DFT results

Sr2CuNi3P4 in #115, neutral Ni_P (site 2 of 3), 30-atom cell / HSE / density of states within about 0.4 eV of the Fermi energy: 0.339 states/eV per atom
Hf2NiAl3 in #194, Zr_Hf, 1 in 12 / optB88-vdW / density of states within about 0.4 eV of the Fermi energy: 0.837 states/eV per atom
Ta4V3Rh in #123, W_Ta, 1 in 16 / r2SCAN+SOC / density of states within about 0.4 eV of the Fermi energy: 1.017 states/eV per atom
NbRu2Al in Fm-3m, Bi substituting for Al, 1 in 8 / TM / density of states within about 0.4 eV of the Fermi energy: 0.557 states/eV per atom
ZrPdAs in #157 / r2SCAN-L / density of states within about 0.4 eV of the Fermi energy: 0.615 states/eV per atom
TaNbRu in #42 / GGA-PBEsol (remark: doubtful: the average over energy may be far from the value at the Fermi level itself, and can even change the other way) / density of states within about 0.4 eV of the Fermi energy: 0.852 states/eV per atom
Nb3In in Pm-3n, Au substituting for In, 12.5% Au / r²SCAN / density of states within about 0.4 eV of the Fermi energy: 1.201 states/eV per atom
MnTi3C2As2 in #156, neutral As_i, 32-atom cell / r²SCAN / density of states within about 0.4 eV of the Fermi energy: 0.402 states/eV per atom / spin polarisation in the vicinity of the Fermi level: 6.87 % / total spin magnetic moment of the cell: 7.599 Bohr magnetons / maximum atom-resolved spin moment: 2.553 Bohr magnetons